Computed values

## Cu2Co3Mn3O16 (space group Cm)
r2SCAN+U results
average electron effective mass: 15.00 mₑ

## Cu2HgSnS4 (space group I-42m)
HSE06 with spin–orbit coupling results
average electron effective mass: 0.13 mₑ

## orthorhombic calcium metasilicate (CaSiO3) (space group Imma, no. 74)
DFT-r2SCAN results
average electron effective mass: 0.43 mₑ

## rhombohedral In2AgS3Cl (space group R-3m, no. 166)
DFT-r2SCAN results
average electron effective mass: 0.20 mₑ

## SnC5ONH4SCl (space group P-1)
r2SCAN+rVV10 results
average electron effective mass: 5.00 mₑ

## triclinic C7H5NO4 (space group P-1, no. 2)
r2SCAN+rVV10 results
average electron effective mass: 3.60 mₑ

## orthorhombic NiLuCsO3 (space group Cmcm, no. 63)
r2SCAN+U results
average electron effective mass: 6.10 mₑ

## monoclinic Mg3Tl2Br8 (space group C2/m, no. 12)
r2SCAN+rVV10 results
average electron effective mass: 1.40 mₑ

## La2YNpO8 (space group P2/m)
DFT-r2SCAN results
average electron effective mass: 3.90 mₑ

## cubic Pb2K2O3 (space group I213, no. 199)
DFT-r2SCAN results
average electron effective mass: 0.51 mₑ

## rhombohedral Ac3NdK4S8 (space group R-3m, no. 166)
r2SCAN+rVV10 results
average electron effective mass: 0.68 mₑ

## TlMgSbS3 (space group P21/m)
r2SCAN+rVV10 results
average electron effective mass: 0.50 mₑ

## monoclinic MgTiWP3O12 (space group Cc, no. 9)
r2SCAN+U results
average electron effective mass: 9.10 mₑ

## UGeMoO6 (space group P42nm)
r2SCAN+U results
average electron effective mass: 2.30 mₑ

## NpTaO5 (space group C2/c)
DFT-r2SCAN results
average electron effective mass: 3.80 mₑ

## monoclinic BaAgSe2O6 (space group C2/c, no. 15)
DFT-r2SCAN results
average electron effective mass: 5.50 mₑ

## monoclinic InSrF5 (space group C2/c, no. 15)
DFT-r2SCAN results
average electron effective mass: 0.64 mₑ

## Al2GeO4F2 (space group Pnma)
DFT-r2SCAN results
average electron effective mass: 0.46 mₑ

## AcB3O6 (space group Ibam)
DFT-r2SCAN results
average electron effective mass: 0.58 mₑ

## C11H14N2O4 (space group P21)
r2SCAN+rVV10 results
average electron effective mass: 20.00 mₑ

## rhombohedral Ni2PbGeO6 (space group R3, no. 146)
r2SCAN+U results
average electron effective mass: 0.29 mₑ

## monoclinic SnGa3LaS7 (space group P21/c, no. 14)
DFT-r2SCAN results
average electron effective mass: 2.10 mₑ

## C20H8N2S4 (space group P21)
r2SCAN+rVV10 results
average electron effective mass: 5.30 mₑ

## monoclinic NbBiBa2O6 (space group C2/m, no. 12)
DFT-r2SCAN results
average electron effective mass: 0.61 mₑ